Within RPBE, Ta diffusion along the Σ5 (210)[001] symmetric tilt grain boundary in fcc Ir (remark: the same calculation in r2SCAN missed its lab check) is found to have an E_segr vs the solute in its ground-state site in bulk Ir (<0 = bound) of -0.16 eV.